Calculated properties

r2SCAN molecular dynamics run on Si(100)-(2×1), with one H on each dimer atom, one impact of a neutral 15 eV Ar atom, incident along the normal, on a line that passes 1.92 Å from Si 1.2 Å below the top and 0.14 Å from Si 2.5 Å below the top, slab at 0 K, depths below the host's highest atom, negative above it (remark: one trajectory, not a mean) finished: projectile depth position (t = 1.3 fs) = -2.74 Å, projectile depth position (t = 8.9 fs) = -2.09 Å, projectile depth position (t = 16.6 fs) = -1.44 Å, projectile depth position (t = 24.3 fs) = -0.79 Å, projectile depth position (t = 32.4 fs) = -0.14 Å, projectile depth position (t = 41.7 fs) = 0.49 Å